DFT results

Q: What does r²SCAN+rVV10//rev-vdW-DF2 give for the reaction Ru(dmpd)2(g) + 8 O3(g) → Ru(s) + 10 CO2(g) + 4 CO(g) + 11 H2(g) (dmpd: 2,4-dimethylpentadienyl) (remark: this method missed its lab check, putting depositions too far uphill)?
A: The electronic reaction energy is -54.15 eV, the reaction free energy with each gas at 1 bar (200 °C) is -66.18 eV, the reaction free energy with each gas at 1 bar (300 °C) is -68.30 eV and the reaction free energy with each gas at 1 bar (400 °C) is -70.42 eV.

Q: What does RPBE//rev-vdW-DF2 give for PtF$_6$(g) + 2 NH$_3$(g) → Pt(s) + N$_2$(g) + 6 HF(g) (remark: this method missed its lab check, putting depositions too far uphill)?
A: The electronic reaction energy is -6.97 eV, the reaction free energy with each gas at 1 bar (200 °C) is -9.80 eV, the reaction free energy with each gas at 1 bar (300 °C) is -10.34 eV and the reaction free energy with each gas at 1 bar (400 °C) is -10.88 eV.